According to r²SCAN, CsF<sub>5</sub>KMoO in Imm2, orthorhombic ((010) plane strained biaxially by +2%) has a volume of 19.9 Å³ per atom. At the LDA level, AsBiY<sub>2</sub> in P4/mmm, tetragonal shows a density of states within about 0.2 eV of the Fermi level of 0.117 states/eV per atom. At the r²SCAN level, Al<sub>2</sub>Co<sub>3</sub>Cu in Cm, monoclinic (remark: doubtful: it relaxed to a cell whose proportions differ from the given one's by over 8%) shows a volume of 11.9 Å³ per atom. At the PBEsol level, C<sub>4</sub>Si<sub>3</sub> in C2/m, monoclinic (shear strain of +4.5% between the [100] and [010] directions) shows a calculated smallest direct gap of 1.222 eV. At the BLYP level, Cu<sub>3</sub>PtRuTa in Cm, monoclinic (Cm chemical order, 42% hetero-pairs) shows a density of states within about 0.4 eV of the Fermi level of 0.695 states/eV per atom. At the MACE-MPA-0 (machine-learned potential) level, Cu<sub>2</sub>GeMgS<sub>2</sub>Se<sub>2</sub> in C2, monoclinic shows a lowest optical phonon at the zone centre (negative if imaginary) of 66.57 cm⁻¹. At the r²SCAN level, Co<sub>5</sub>Cu<sub>2</sub> in C2/m, monoclinic (remark: doubtful: it includes the strain energy of another functional's geometry) shows a formation energy of 0.10 eV per atom. At the rSCAN level, Ag<sub>8</sub>V in I4/mmm, tetragonal (in the unit cell of VPt<sub>8</sub>) shows a calculated band gap of 0.00 eV. According to rSCAN, FeMn in P6mm, hexagonal (remark: doubtful: it includes the strain energy of another functional's geometry) has an energy relative to the P-3m1 order of -387.8 meV/atom. According to OFR2, Y2InGa2Sb5 in I4mm has a volume of 26.8 Å³ per atom. According to HSE06, Cd<sub>2</sub>STe<sub>3</sub>Zn<sub>2</sub> in R3m, rhombohedral (in the unit cell of Mg<sub>2</sub>Zn<sub>2</sub>STe<sub>3</sub>) has a calculated smallest direct gap of 0.982 eV, a shear modulus (Hill average) of 17.76 GPa, a Young's modulus (Hill average) of 47.83 GPa, an elastic constant C11 of 74.96 GPa, an elastic constant C12 of 38.38 GPa and an elastic constant C13 of 36.79 GPa. At the r²SCAN level, PbHg2ZnTe4 in P-4m2 shows a volume of 36.3 Å³ per atom. According to PET-OMat-S (machine-learned potential), AsHf<sub>6</sub>P<sub>2</sub> in P-62m, hexagonal has a lowest optical phonon at the zone centre (negative if imaginary) of 54.82 cm⁻¹. According to Stillinger-Weber (force field), Cd<sub>4</sub>S<sub>3</sub>Te in Pm, monoclinic has a shear modulus (Hill average) of 33.66 GPa, a Young's modulus (Hill average) of 84.13 GPa, a Poisson's ratio (Hill average) of 0.250, a longitudinal speed of sound in a polycrystal of 4.407 km/s, a transverse speed of sound in a polycrystal of 2.545 km/s and an elastic Debye temperature of 280.8 K. According to rev-vdW-DF2, TaWMo2Se8 in P-6m2 (+1.5% biaxial strain in the (0001) plane) has a volume of 21.4 Å³ per atom. According to r²SCAN, In4Al3N2As5 in R3m (on the lattice of In4Ga3N2As5) has a mean distance to the nearest neighbour of 2.354 Å and a mean distance from the Al site to its first shell of neighbours of 2.342 Å. According to HSE06, CsO<sub>2</sub>Rb in Aem2, orthorhombic (C2 chemical order, 50% hetero-pairs) has a calculated band gap of 3.35 eV. At the AM05 level, CuFeGa<sub>2</sub>Ir<sub>2</sub>Ti<sub>2</sub> in P-4m2, tetragonal shows a magnetic moment of 0.11 μB per atom. At the HSE12 level, AlCu<sub>2</sub>Ti in P4/mmm, tetragonal shows a calculated band gap of 0.00 eV. At the HSE06 level, TaTi<sub>5</sub> in P-62m, hexagonal (-1.2% [0001] uniaxial strain) shows a volume of 17.3 Å³ per atom. At the PET-OMat-S (machine-learned potential) level, CaWMnP2 in I-4m2 (remark: doubtful: it relaxed to a cell whose proportions differ from the given one's by over 8%) shows an elastic constant C44 of 29.16 GPa and a Poisson's ratio (Hill average) of 0.337. According to vdW-DF2, Al<sub>3</sub>Ru<sub>3</sub>TiW in Pmm2, orthorhombic has a calculated band gap of 0.00 eV. At the HSE06+D3(BJ) level, C<sub>21</sub>H<sub>12</sub>OSe<sub>2</sub> in P2/c, monoclinic shows a formation energy of 0.06 eV per atom. At the LDA level, Si<sub>2</sub>Y in C2/m, monoclinic shows a transverse speed of sound in a polycrystal of 3.819 km/s and an elastic Debye temperature of 475.3 K.